We ran r2SCAN with semicore states on an O atom (bonded to 2 In and 2 Zn at 2.00 to 2.14 Å) in amorphous mixed oxide of indium, gallium and zinc in the atomic proportions 2:1:3 (defect-free, quenched sample 7) (remark: such values missed their lab check; a learned potential made the glass; the sign means little, as η is near 1) and found that its oxygen-17 quadrupolar coupling C_Q is 2.90 MHz.

When an O atom (bonded to 4 Zn; 3.35 Å from the defect) at an O vacancy with one H 2.1 Å away (charge -1; as H on metal; the missing O was bonded to 1 Ga and 2 Zn; the metals nearest to the vacant site are Ga at 1.4 Å, Zn at 1.7 Å, Zn at 1.7 Å, Zn at 2.9 Å and Ga at 3.2 Å) in amorphous Ga-Zn oxide (Ga:Zn = 1:5) is calculated with HSE06 on r2SCAN geometries (remark: such values missed their lab check; a learned potential made the glass; metals trap two of the electrons, and in HSE06 such forms are almost never as stable as charge +1), the oxygen-17 quadrupolar coupling C_Q is -2.78 MHz.

When an O atom (bonded to 2 In and 2 Zn; 2.51 Å from the defect) at interstitial H (charge +1; as a hydroxyl; nearest metals Zn at 2.3 Å, Zn at 2.5 Å, In at 2.7 Å, In at 2.7 Å and In at 2.7 Å) in amorphous In-Zn oxide (In:Zn = 1:2) is calculated with LAK on r2SCAN geometries (remark: such values missed their lab check; a learned potential made the glass), the oxygen-17 quadrupolar coupling C_Q is -2.36 MHz.

We ran HSE06 on r2SCAN geometries on an O atom (bonded to 4 In; 3.80 Å from the defect) at an O vacancy holding one H (charge -1; as H on metal; the missing O was bonded to 4 In; nearest metals In at 1.7 Å, In at 2.3 Å, In at 2.4 Å, In at 2.7 Å and In at 3.2 Å) in amorphous In-Ga oxide (In:Ga = 3:1) (remark: such values missed their lab check; a learned potential made the glass; it may ionize in a larger cell; metals trap two of the electrons, and in HSE06 such forms are almost never as stable as charge +1; the sign means little, as η is near 1) and found that its oxygen-17 quadrupolar coupling C_Q is -2.68 MHz.

When an O atom (bonded to 4 In; 3.90 Å from the defect) at interstitial H (charge +1; as a hydroxyl; nearest metals In at 2.6 Å, In at 2.6 Å, In at 2.6 Å, In at 2.7 Å and In at 2.8 Å) in amorphous In2O3 is calculated with LAK on r2SCAN geometries (remark: such values missed their lab check; a learned potential made the glass), the oxygen-17 quadrupolar coupling C_Q is -1.86 MHz.

When an O atom (bonded to 3 In and 1 Ga; 3.55 Å from the defect) at interstitial H (charge +1; as a hydroxyl; nearest metals Ga at 2.3 Å, In at 2.6 Å, In at 2.8 Å, Ga at 3.1 Å and In at 3.2 Å) in amorphous mixed oxide of indium, gallium and zinc in the atomic proportions 2:1:1 is calculated with LAK on r2SCAN geometries (remark: such values missed their lab check; a learned potential made the glass; includes a lasting rearrangement of the glass), the oxygen-17 quadrupolar coupling C_Q is 2.46 MHz.

We ran r2SCAN with semicore states on an O atom (bonded to 2 Ga at 1.79 to 1.81 Å) in amorphous gallium zinc oxide with an atomic Ga:Zn ratio of 5:1 (defect-free, quenched sample 3) (remark: such values missed their lab check; a learned potential made the glass) and found that its oxygen-17 quadrupolar coupling C_Q is -5.56 MHz.

We ran r2SCAN on an O atom (neighbours Zn at 1.95 Å (which has 4 O), Ga at 2.02 Å (4 O), Zn at 2.05 Å (4 O), Zn at 2.12 Å (4 O); 3.97 Å from the defect) at an O vacancy (charge +2; the missing O was bonded to 3 Ga; nearest metals Ga at 2.5 Å, Ga at 3.3 Å, Zn at 3.3 Å, Zn at 3.4 Å and Ga at 3.5 Å) in amorphous gallium zinc oxide with an atomic Ga:Zn ratio of 2:1 (remark: such values missed their lab check; a learned potential made the glass; includes a lasting rearrangement of the glass) and found that its oxygen-17 quadrupolar coupling C_Q is -3.96 MHz and its EFG asymmetry parameter η is 0.44.

We ran LAK on r2SCAN geometries on an O atom (bonded to 2 Ga and 1 Zn; 3.17 Å from the defect) at an O vacancy holding two H (charge 0; as two H on metals; the missing O was bonded to 2 Ga and 1 Zn; nearest metals Ga at 1.8 Å, Zn at 2.0 Å, Zn at 3.0 Å, Zn at 3.1 Å and Ga at 3.2 Å) in amorphous gallium zinc oxide with an atomic Ga:Zn ratio of 1:1 (remark: such values missed their lab check; a learned potential made the glass; includes a lasting rearrangement of the glass) and found that its oxygen-17 quadrupolar coupling C_Q is 4.35 MHz.

When an O atom (bonded to 3 In and 1 Zn; 2.37 Å from the defect) at an O vacancy with one H 4.6 Å away (charge -1; as H on metal; the missing O was bonded to 3 In and 1 Zn; the metals nearest to the vacant site are In at 1.7 Å, In at 2.3 Å, In at 2.5 Å, In at 2.5 Å and Zn at 3.5 Å) in amorphous indium zinc oxide with an atomic In:Zn ratio of 1:1 is calculated with r2SCAN (remark: such values missed their lab check; a learned potential made the glass; it may ionize in a larger cell; metals trap two of the electrons, and in HSE06 such forms are almost never as stable as charge +1), the oxygen-17 quadrupolar coupling C_Q is -2.63 MHz and the EFG asymmetry parameter η is 0.75.

When an O atom (bonded to 2 In, 1 Ga and 1 Zn; 3.50 Å from the defect) at interstitial H (charge +1; as a hydroxyl; nearest metals Ga at 2.4 Å, In at 2.6 Å, Ga at 2.6 Å, In at 2.9 Å and In at 2.9 Å) in amorphous mixed oxide of indium, gallium and zinc in the atomic proportions 3:1:1 is calculated with LAK on r2SCAN geometries (remark: such values missed their lab check; a learned potential made the glass), the oxygen-17 quadrupolar coupling C_Q is 3.00 MHz.

We ran LAK on r2SCAN geometries on an O atom (neighbours Ga at 1.88 Å (which has 4 O), In at 2.08 Å (5 O), Zn at 2.16 Å (4 O), In at 2.28 Å (6 O); 2.06 Å from the defect) at an O vacancy (charge +2; the missing O was bonded to 1 In, 1 Ga and 1 Zn; nearest metals Zn at 1.8 Å, Ga at 2.0 Å, In at 2.6 Å, In at 3.3 Å and In at 3.4 Å) in amorphous In-Ga-Zn oxide (In:Ga:Zn = 3:1:2) (remark: such values missed their lab check; a learned potential made the glass; the structure isn't a minimum in HSE06) and found that its oxygen-17 quadrupolar coupling C_Q is 3.35 MHz and its EFG asymmetry parameter η is 0.65.

We ran LAK on r2SCAN geometries on an O atom (bonded to 2 Ga and 1 Zn; 3.84 Å from the defect) at interstitial H (charge +1; as a hydroxyl; nearest metals Zn at 2.3 Å, Zn at 2.4 Å, Zn at 2.8 Å, Zn at 2.9 Å and In at 2.9 Å) in amorphous mixed oxide of indium, gallium and zinc in the atomic proportions 1:3:6 (remark: such values missed their lab check; a learned potential made the glass) and found that its oxygen-17 quadrupolar coupling C_Q is 4.81 MHz.

When an O atom (bonded to 1 In and 2 Ga; 3.11 Å from the defect) at an O vacancy (charge +2; the missing O was bonded to 1 In and 2 Ga; nearest metals Ga at 2.2 Å, Ga at 2.3 Å, In at 2.5 Å, Ga at 2.8 Å and Ga at 3.6 Å) in amorphous In-Ga oxide (In:Ga = 1:1) is calculated with HSE06 on r2SCAN geometries (remark: such values missed their lab check; a learned potential made the glass), the oxygen-17 quadrupolar coupling C_Q is 4.34 MHz.

We ran LAK on r2SCAN geometries on an O atom (bonded to 2 In and 2 Zn at 1.96 to 2.58 Å) in amorphous indium zinc oxide with an atomic In:Zn ratio of 2:1 (defect-free, quenched sample 8) (remark: such values missed their lab check; a learned potential made the glass) and found that its oxygen-17 quadrupolar coupling C_Q is 2.49 MHz.

When an O atom (bonded to 2 In and 2 Zn; 3.15 Å from the defect) at an O vacancy (charge +2; the missing O was bonded to 1 In and 1 Ga; nearest metals In at 2.3 Å, Zn at 2.9 Å, Ga at 3.1 Å, In at 3.2 Å and In at 3.3 Å) in a-InGaZnO$_4$ cooled at a rate of 3 × 10¹² K/s is calculated with LAK on r2SCAN geometries (remark: such values missed their lab check; a learned potential made the glass; includes a lasting rearrangement of the glass), the oxygen-17 quadrupolar coupling C_Q is -2.33 MHz.

When an O atom (bonded to 1 In and 2 Ga; 3.09 Å from the defect) at interstitial H (charge -1; as H on metal; nearest metals Ga at 1.6 Å, In at 2.5 Å, In at 2.8 Å, In at 3.0 Å and Ga at 3.2 Å) in amorphous indium gallium oxide with an atomic In:Ga ratio of 2:1 is calculated with HSE06 on r2SCAN geometries (remark: such values missed their lab check; a learned potential made the glass; usually not the lowest form at this charge), the oxygen-17 quadrupolar coupling C_Q is 4.69 MHz.

When an O atom (bonded to 3 In and 1 Zn; 2.44 Å from the defect) at an O vacancy (charge +2; the missing O was bonded to 3 In and 1 Zn; nearest metals In at 2.0 Å, Zn at 2.2 Å, In at 2.2 Å, In at 2.9 Å and Zn at 3.1 Å) in amorphous mixed oxide of indium, gallium and zinc in the atomic proportions 10:1:1 is calculated with r2SCAN (remark: such values missed their lab check; a learned potential made the glass; includes a lasting rearrangement of the glass), the oxygen-17 quadrupolar coupling C_Q is -2.50 MHz and the EFG asymmetry parameter η is 0.74.

We ran r2SCAN with semicore states on an O atom (bonded to 4 In at 2.07 to 2.38 Å) in amorphous indium zinc oxide with an atomic In:Zn ratio of 5:1 (defect-free, quenched sample 4) (remark: such values missed their lab check; a learned potential made the glass) and found that its oxygen-17 quadrupolar coupling C_Q is 2.80 MHz.

When an O atom (bonded to 1 In and 2 Ga; 3.76 Å from the defect) at interstitial H (charge +1; as a hydroxyl; nearest metals Ga at 2.4 Å, Ga at 2.5 Å, Zn at 2.9 Å, In at 3.1 Å and Ga at 3.2 Å) in amorphous mixed oxide of indium, gallium and zinc in the atomic proportions 1:2:1 is calculated with LAK on r2SCAN geometries (remark: such values missed their lab check; a learned potential made the glass), the oxygen-17 quadrupolar coupling C_Q is 5.10 MHz.

When an O atom (bonded to 1 In and 3 Zn; 3.86 Å from the defect) at an O vacancy holding one H (charge -1; as H on metal; the missing O was bonded to 1 In and 3 Zn; nearest metals Zn at 1.7 Å, Zn at 1.9 Å, In at 2.1 Å, Zn at 2.6 Å and Zn at 2.9 Å) in amorphous indium zinc oxide with an atomic In:Zn ratio of 1:5 is calculated with LAK on r2SCAN geometries (remark: such values missed their lab check; a learned potential made the glass; it may ionize in a larger cell; metals trap two of the electrons, and in HSE06 such forms are almost never as stable as charge +1), the oxygen-17 quadrupolar coupling C_Q is -2.51 MHz.

We ran r2SCAN on an O atom (bonded to 1 In and 2 Ga; 3.23 Å from the defect) (the higher in coupling of 2 such) at an O vacancy (charge 0; the missing O was bonded to 3 Ga; nearest metals Ga at 1.5 Å, Ga at 1.6 Å, Ga at 2.6 Å, In at 3.1 Å and Ga at 3.4 Å) in amorphous indium gallium oxide with an atomic In:Ga ratio of 1:2 (remark: such values missed their lab check; a learned potential made the glass) and found that its oxygen-17 quadrupolar coupling C_Q is 6.44 MHz and its EFG asymmetry parameter η is 0.63.

When an O atom (bonded to 3 Ga; 3.36 Å from the defect) at interstitial H (charge +1; as a hydroxyl; nearest metals Ga at 2.5 Å, Ga at 2.5 Å, Ga at 2.8 Å, Ga at 2.9 Å and Ga at 3.2 Å) in amorphous-phase Ga$_2$O$_3$ is calculated with LAK on r2SCAN geometries (remark: such values missed their lab check; a learned potential made the glass; includes a lasting rearrangement of the glass), the oxygen-17 quadrupolar coupling C_Q is 6.17 MHz.

We ran r2SCAN on an O atom (bonded to 3 Ga; 3.99 Å from the defect) at interstitial H (charge +1; as a hydroxyl; nearest metals Ga at 2.5 Å, Ga at 2.6 Å, In at 2.8 Å, Ga at 2.8 Å and In at 2.9 Å) in amorphous In-Ga oxide (In:Ga = 1:5) (remark: such values missed their lab check; a learned potential made the glass) and found that its oxygen-17 quadrupolar coupling C_Q is 6.64 MHz and its EFG asymmetry parameter η is 0.24.